Simulation summary

1. PbV6O11 (Cc): r2SCAN+U Pb 6s orbital occupancy per atom 1.9, band center ε_6s − E_VBM of occupied Pb states -7.23 eV, Pb 6p orbital occupancy per atom 0.9, band center ε_6p − E_VBM of occupied Pb states -5.03 eV, V 3d orbital occupancy per atom 3.1, band center ε_3d − E_VBM of occupied V states -3.08 eV
2. Y4AgZnAl2 (R-3m): r²SCAN abs. cross section per particle volume (small sphere in water, 400–700 nm) 15 μm²/μm³, abs. cross section per particle volume (small sphere in water, 700–1350 nm) 4.6 μm²/μm³